First-principles data

Y₃Ru₂In (P4/mmm)
functional: HSE06
bulk modulus: 92 GPa

Sc4MoIr3 (I4/mmm)
functional: r2SCAN
calculated band gap: 0.00 eV

BeHg₄S₅ (R3m)
functional: PET-OMat-S (machine-learned potential)
Voigt–Reuss–Hill shear modulus: 11.28 GPa
Hill-averaged Young's modulus: 31.60 GPa
elastic modulus C11: 59.81 GPa
elastic modulus C12: 48.30 GPa
elastic modulus C13: 41.89 GPa
elastic modulus C33: 108.6 GPa

LiCd2GaSe4 (I-42m)
functional: PBEsol
calculated band gap: 1.32 eV

BaYCu₂Ga₂ (P3̄m1)
functional: r2SCAN
unit-cell edge length a: 4.493 Å
c lattice constant: 7.834 Å
density: 5.974 g/cm³
mean nearest-neighbor separation: 2.816 Å
shortest Ba–neighbor distance in the first coordination shell: 3.577 Å
first-shell Ba bond distance (max.): 3.917 Å

MgLu₃Rh₃Cu₂ (Amm2), (001) in-plane biaxial strain of -0.8%
functional: PET-OMat-S (machine-learned potential)
average volume per atom: 18.0 A^3/atom

MnCoAl (I4mm)
functional: LDA (VWN)
net magnetic moment μ: 0.87 μB/atom

PtN2O2 (R-3m)
functional: r2SCAN+rVV10
formation energy from the elements: -0.36 eV/atom

Na₃Ba₃As₂Bi (P6̄2m), at 3 gigapascals
functional: GLLB-SC
calculated band gap: 1.85 eV

YHf₄Ni₅ (P4/mmm)
functional: PET-OMat-S (machine-learned potential)
formation energy from the elements: -0.43 eV/atom

RuCo₂NiAl₄ (P4/mmm), biaxially strained by +2.4% in the (100) plane, cell otherwise fixed
functional: HSE03
DOS near EF (about ±0.2 eV): 0.242 states/eV per atom
spin polarization ratio near the Fermi energy: 8.59 %
largest local spin magnetic moment μ_spin: 1.358 μ_B

InBPSb (P3m1)
functional: LDA
calculated min. direct gap: 0.451 eV

Pb₂ZnO₂Cl₂ (C2/m)
functional: SevenNet-l3i5 (machine-learned potential)
remark: doubtful: it includes the strain energy of another functional's geometry
formation energy from the elements: -1.25 eV/atom

Zr₂B₃ (Cmcm), uniaxially strained by +2% along [001], zero transverse strain
functional: r2SCAN
DOS near EF (about ±0.2 eV): 0.358 states/eV per atom
E_strained − E_unstrained: 6.988 meV per atom
uniaxial stress (tension positive): 9.397 GPa

Mo2S3 (P21/m)
functional: r2SCAN
DOS near EF (about ±0.2 eV): 0.409 states/eV per atom

C₂₄H₁₅F₆O₈NS₈ (P1̄)
functional: HSE06+D3
average volume per atom: 10.7 A^3/atom

SrCaO2 (P-3m1), P-3m1 order with 38% unlike pairs
functional: r2SCAN
formation energy from the elements: -2.96 eV/atom

Sc₂CoAs (Amm2)
functional: HSE06
remark: without LO-TO splitting
highest Γ-point phonon frequency: 275 1/cm

Ba₂CoOsO₆ (I4/mmm), keeping the Sr₂CoOsO₆ lattice
functional: MACE-MPA-0 (machine-learned potential)
bulk modulus: 157 GPa

Pd₂In₃ (P6₃/mmc)
functional: PET-OMat-S (machine-learned potential)
average volume per atom: 22.2 A^3/atom

C3H5NSe2 (P-1)
functional: r2SCAN+D3(BJ)
calculated min. direct gap: 2.880 eV

KScSe₂ (P4/mbm)
functional: PBEsol
calculated min. direct gap: 0.671 eV

V₂AlC (R3̄m)
functional: HSE06
DOS near EF (about ±0.2 eV): 0.632 states/eV per atom

TaRuCoAl (Pmmm)
functional: LDA
remark: doubtful: the run may have ended in a false, metastable or unconverged electronic or spin state
DOS near EF (about ±0.2 eV): 0.867 states/eV per atom
⟨vF⟩: 2.722 10⁵ m/s
spin polarization ratio near the Fermi energy: 4.97 %
largest local spin magnetic moment μ_spin: 0.101 μ_B

ordered Mg₀.₅Zn₀.₅S₀.₈₇₅Se₀.₁₂₅ (P3m1), (101̄0) in-plane biaxial strain of +1.5%
functional: r2SCAN
average volume per atom: 21.8 A^3/atom

Hf₄MnFe₃ (P4/mmm), at 8 gigapascals
functional: optPBE-vdW
net magnetic moment μ: 0.00 μB/atom

Mg3LuAl2N3O3 (C2/m)
functional: SevenNet-0 (machine-learned potential)
average volume per atom: 10.2 A^3/atom

In2Ga2SSe5 (P-3m1)
functional: r2SCAN+D3(BJ)
unit-cell edge length a: 3.800 Å
c lattice constant: 18.77 Å
density: 5.632 g/cm³
mean nearest-neighbor separation: 2.605 Å

RbCdCl2Br (P4/mmm), on the lattice of CsCdCl2Br
functional: PBEsol
bulk modulus: 30 GPa

CaFeSb2O6 (R3)
functional: PET-OMat-S (machine-learned potential)
elastic modulus C44: 43.06 GPa
polycrystalline Poisson's ratio ν (Hill average): 0.284
longitudinal acoustic velocity (polycrystalline average): 4.761 km/s
polycrystalline transverse sound velocity: 2.614 km/s
Debye temperature from elastic constants: 360.3 K

InYZn (P6̄2m)
functional: mBEEF
remark: doubtful: it includes the strain energy of another functional's geometry
formation energy from the elements: -0.55 eV/atom

ordered Zr₀.₇₅Ti₀.₂₅O₂ (P4̄3m)
functional: HSE06+BSE
lowest direct exciton binding energy: 0.572 eV
energy of the first bright exciton: 4.658 eV
refractive index at λ = 589 nm from the Bethe–Salpeter equation: 2.355